| crystal | space group | system | theory | formation energy [eV per atom] |
|---|---|---|---|---|
| rhombohedral Ge2C3 | R3m, #160 | freestanding sheet, 1 ML | rev-vdW-DF2 | 0.81 |